Computed values

gas-phase dissociative electron attachment e⁻ + GeCl(NMe2) → Ge(NMe2) + Cl⁻ by CCSD(T)//ωB97X-D3(BJ) (remark: not checked against measurements) → thermochemical threshold energy at 0 K 0.64 eV
4H-silicon carbide, Ti on the Si site (Ti_Si), Wyckoff 2a site, 4-fold coordinated by C, mean neighbour distance 1.88 Å by DD-RSH-CAM (remark: this method missed its lab check on levels) → emission width at 300 K (hole capture at charge -1) 0.50 eV
low-density non-crystalline InGaZnO₄ (mass density 4.75 g/cm³), In atom (neighbours O at 2.07, 2.15 and 2.23 Å; nearest metal Zn at 3.19 Å; 2.91 Å from the defect) with the most spin in its sphere at an O vacancy holding one H (charge 0; as H on metal; the missing O was bonded to 2 In, 1 Ga and 1 Zn; nearest metals Zn at 2.0 Å, Ga at 2.2 Å, In at 2.6 Å, In at 2.9 Å and Ga at 3.2 Å) by HSE06 on r2SCAN geometries (remark: not checked against measurements; a learned potential made the glass; this method's Ga and In couplings were 30 to 70% too small in two measured radicals; the isotropic part lacks core polarization; this form is never the stable one in HSE06) → isotropic ¹¹⁵In hyperfine coupling 7246 MHz, principal ¹¹⁵In hyperfine value (smallest in size) 7153 MHz, principal ¹¹⁵In hyperfine value (middle in size) 7157 MHz, principal ¹¹⁵In hyperfine value (largest in size) 7428 MHz
CHF3 adsorbed on Si(110), with one H on each top Si atom, coverage 0.80 per nm², intact by r2SCAN+rVV10 → net Bader charge on the adsorbate -0.02 e, vacuum level shift on adsorption 0.30 eV
gas-phase dissociation Nb(NtBu)Cl⁻ → NbCl⁻ + NtBu by ωB97M-V//ωB97X-D3(BJ) (remark: not checked against measurements; a ground state's spin is unsure) → dissociation energy at 0 K 5.70 eV
TiSi2 in Fddd, Br migration by the interstitial mechanism, at rest Br takes a site of Si and pushes that atom out by r2SCAN+rVV10 on rescaled r2SCAN geometries (remark: not checked against measurements; the small cell strains the saddle, raising its energy) → migration barrier for diffusion in three dimensions (without zero-point energy) 2.40 eV, migration barrier for diffusion in three dimensions (with zero-point energy from r2SCAN) 2.39 eV
Ru at the Rh/SiO₂ coincidence phase boundary, (111) plane of Rh against the O-terminated (0001) plane of α-quartz SiO₂, 0.81 nm² of interface per solute atom, surface cell ratio 13:4, relative rotation 13.9°, residual SiO₂ strain -1.5% / -1.5% by RPBE (remark: the same calculation in r2SCAN missed its lab check; an idealized interface, with no sites tried inside the SiO2; the fracture surfaces are metastable; the bare oxygen-rich face may have a lower form) → Rice-Wang change in the work of separation per solute atom (negative if embrittling) (solute on the Rh fracture surface) 0.24 eV
wurtzite Al₀.₇₅Sc₀.₂₅N containing 16.7 at.% gallium relative to total cations, (0001) film, -1% biaxial strain, Al₂₈Sc₁₂Ga₈N₄₈ SQS cell, homogeneous polarization switching via the h-BN-like structure by LDA (remark: not checked against measurements) → switching barrier 369.6 meV per formula unit, energy of the reversed state relative to the start, with the dopants left in place 4.2 meV per formula unit
the third intermediate in the aqueous cleavage of the Si-Ge bond of Si(OSiH3)3-GeH3 (a cluster model of SiGe under its native oxide) by F⁻, 3 further explicit waters, etchant at 1 mol/L, associative path; at this point: with the bond broken and a new group on the center by ωB97M-V/SMD//B3LYP-D4 → intrinsic atomic orbital charge on the central Si 1.90 e, intrinsic atomic orbital charge on the leaving Ge -0.37 e, Si-F Wiberg bond order (new bond) 0.48
gaseous GeH3(nPr) by PBE0-D3(BJ) → dipole moment 0.86 D, HOMO energy -8.25 eV, theoretical HOMO-LUMO gap 8.05 eV, zero-point energy 306.9 kJ/mol, standard entropy at 298 K 341 J/(mol K), harmonic wavenumber of the strongest infrared band 2135 cm-1
the aqueous cleavage of the Si-O bond of SiF3-OSi(CH3)3 (a cluster model of a silylated oxide or low-k film) by F⁻, 3 further explicit waters, etchant at 1 mol/L, associative path by ωB97M-V/SMD//B3LYP-D4 (remark: this method missed its lab check) → Gibbs energy of the product complex relative to the separated reactants (25 °C) -8.3 kJ/mol
5-coordinate surface site on α-AlF₃(01-12), reaction Al* + F* + NH3(g) → Al(NH2)* + HF(g) at a top Al atom (originally bonded to 5 F), surface unit cell of 1.92 nm² by HSE06-D3(BJ)//r2SCAN+rVV10 (remark: not checked against measurements) → reaction energy of the ligand's uptake 0.38 eV
o-Hf₀.₅Zr₀.₅O₂(100) on a-SiO₂, O atom (bonded to 1 Si at 1.69 Å, 1 Zr at 2.20 Å and 1 Hf at 2.48 Å; 2.0 Å from the defect's centre; 0.1 Å into the amorphous SiO2 from the interface) at an O vacancy (charge +2; 1.8 Å into the orthorhombic Hf0.5Zr0.5O2 from the interface) in a stack by HSE06 (remark: one small model of the interface; the alloy is an ordered stand-in) → intrinsic-atomic-orbital (IAO) charge of O (ground state) -0.90 e
h-boron nitride, Ag interstitial defect (Agᵢ) by r2SCAN+rVV10 → Bader charge of the Ag atom (defect charge +1) 0.59 e, Bader charge of the Ag atom (defect charge 0) 0.12 e, Bader charge of the Ag atom (defect charge -1) -0.11 e
bare Cu(111), full inhibitor layer of pinacolborane (bound by HBpin → BC6H12O2* + ½ H2), 1.48 nm² cell, 2.7 molecules per nm² by RPBE//r2SCAN+rVV10 (remark: r2SCAN+rVV10 missed its lab check on layers' densities and losses) → mean reaction energy per molecule 1.15 eV, reaction energy of putting back the most weakly held molecule 1.82 eV
gas-phase reaction InH3(NHMe2) → InH3 + HNMe2 by CCSD(T)//PBE0-D3(BJ) → bond dissociation enthalpy at 298 K 92.0 kJ/mol